Computed values

Crystal  Case  Functional  Remark  Result
O vacancy near the SiO<sub>2</sub>/Si<sub>0.5</sub>Ge<sub>0.5</sub>(001) interface, with Si<sub>0.5</sub>Ge<sub>0.5</sub> strained to Si  2.0 Å into the amorphous SiO2 from interface 1, total charge 0, reaction: Si-Si + HF → Si-F + H-Si  HSE06 hybrid DFT  one path at one site in one model; an end point may not be fully relaxed; not checked against measurements  E<sub>IS</sub> relative to neutral site + HF(g) 0.00 eV
near-interface V_O, monoclinic HfO<sub>2</sub>(001) on amorphous SiO<sub>2</sub>  6.0 Å into the amorphous SiO2 from interface 1, total charge 0, reaction: Si-Si + HF → Si-F + H-Si  r2SCAN meta-GGA  one path at one site in one model; not checked against measurements  E<sub>IS</sub> relative to neutral site + HF(g) -0.29 eV; E<sub>TS</sub> − E(site⁰) − E(HF, gas) 1.44 eV; final-state energy relative to the isolated neutral site and gas-phase HF -1.41 eV
regular Si-N bond near the interface of Si<sub>3</sub>N<sub>4</sub> on the polar faces of Al<sub>0.25</sub>Ga<sub>0.75</sub>N  1.1 Å into the amorphous Si3N4 from interface 2, the N face, (000-1), of Al0.25Ga0.75N against Si3N4, total charge 0, reaction: Si-N + HF → Si-F + H-N  r2SCAN+rVV10  one path at one site in one model; the bonds that change differ from those named; may include a change elsewhere in the stack; not checked against measurements  E<sub>IS</sub> relative to neutral site + HF(g) -0.70 eV; E<sub>TS</sub> − E(site⁰) − E(HF, gas) 2.45 eV; final-state energy relative to the isolated neutral site and gas-phase HF -0.99 eV